Simulation summary

crystal, space group, system, method, remark, result
Cu2NBr, P3m1, -, GGA-PBE, -, energy of formation 0.43 eV per atom
orthorhombic ordered Si0.75Ge0.25O2, Cmmm, -, GGA-PBEsol, -, density 4.790 g/cm³; mean distance to the nearest neighbour 1.781 Å; lattice constant a 5.988 Å; lattice constant b 6.035 Å; lattice constant c 5.465 Å; mean distance from the Si site to its 6 nearest neighbours 1.791 Å
trigonal Mn3PtNi2Sb3 (manganese platinum nickel antimonide), P3m1, "-3% biaxial strain in the (0001) plane, other dimensions held", GGA-PBEsol, -, "density of states within about 0.2 eV of the Fermi level 0.234 states/eV per atom; spin polarisation near the Fermi level 84.99 %; largest spin moment on one atom 3.532 μB; energy relative to the unstrained cell 29.82 meV/atom; mean in-plane stress, positive in tension -9.860 GPa"
rhombohedral ordered Ge0.2Si0.8C, R3m, at 1.5 GPa, rev-vdW-DF2, -, lattice constant a 2.933 Å; lattice constant c 46.58 Å; density 3.518 g/cm³; mean distance to the nearest neighbour 1.781 Å; shortest distance from Si to its first shell of neighbours 1.812 Å; longest distance from Si to its first shell of neighbours 2.389 Å
B20 iron monosilicide, -, -, MACE-MPA-0 (machine-learned potential), -, lowest optical phonon at the zone centre (negative if imaginary) 181.1 cm⁻¹
δ-LiV2O5, Cmcm, -, AM05, -, density of states within about 0.4 eV of the Fermi level 0.261 states/eV per atom
β-tin nitride, -, -, PET-OMat-S+D3(BJ) (machine-learned potential), -, volume 16.8 Å³ per atom
monoclinic Ta3PtSi4 (tantalum platinum silicide), Pm, +2% biaxial strain in the (001) plane, MACE-MPA-0 (machine-learned potential), doubtful: it relaxed to a cell whose proportions differ from the given one's by over 8%, "energy relative to the unstrained cell 4.882 meV/atom; mean in-plane stress, positive in tension 2.441 GPa"
tetragonal ordered Al0.5Ga0.5As, P-4m2, +0.8% biaxial strain in the (001) plane, PET-OMat-S (machine-learned potential), -, volume 23.9 Å³ per atom
RuIrCu6Al8, Cmmm, +0.5% uniaxial strain along [100], GGA-PBE, -, longest distance from Cu to its first shell of neighbours 3.108 Å; mean transverse strain -0.195 %
trigonal GeSc4Te7, P-3m1, -, rev-vdW-DF2, -, density 5.428 g/cm³; mean distance to the nearest neighbour 2.887 Å; lattice constant a 4.129 Å; mean distance from the Sc site to its 6 nearest neighbours 2.942 Å
Li18Pb5Si3, P3m1, -, PET-OMat-S (machine-learned potential), -, shear modulus (Hill average) 16.93 GPa; Young's modulus (Hill average) 42.97 GPa; elastic constant C11 54.65 GPa; elastic constant C12 27.85 GPa; elastic constant C13 7.40 GPa; elastic constant C33 84.64 GPa